1. AlGa5N5P (space group P1): B1WC (remark: doubtful: it includes the strain energy of another functional's geometry) mixing energy relative to Al$_6$N$_5$P and Ga$_6$N$_5$P in the R3 structure 3.880 meV/atom
2. Al$_5$GaN$_5$P (space group R3, rhombohedral): PBEsol+D3 (remark: doubtful: it includes the strain energy of another functional's geometry) mixing energy relative to Al$_6$N$_5$P and Ga$_6$N$_5$P in the R3 structure -10.76 meV/atom